Calculated properties

| formula | space group | theory | Hf-site V<sub>zz</sub> [×10²¹ V/m²] | abs(C<sub>Q</sub>) for Hf [MHz] | highest NQR transition frequency for Hf [MHz] | Ir-site V<sub>zz</sub> [×10²¹ V/m²] | η of the EFG at Ir |
|---|---|---|---|---|---|---|---|
| HfIrAl | Cmcm, orthorhombic | r²SCAN | 12.5 | 1017 | 217 | -10.9 | 0.63 |